First-principles data

[SevenNet-l3i5 (machine-learned potential)] Fe6 Ga1 Ge1 (P-6m2, #187): average volume per atom = 12 A^3/atom
[TM] Co1 Ge2 Ni7 Si2 (Pm, #6), at p = 15 GPa: D(E) averaged from about 0.4 eV below to about 0.4 eV above EF = 0.440 states/eV per atom
[DFT-r2SCAN] As2 Cr1 (Cmc21, #36): E − E(C2/m) = 28.22 meV per atom
[rev-vdW-DF2] Al2 Cd2 Se3 Te2 (P-3m1, #164), ε_biax = +3% in the (0001) plane, all other strains zero: ΔE vs. the undeformed cell = 14.10 meV per atom, direction-averaged in-plane stress σip (positive for tension) = 2.676 GPa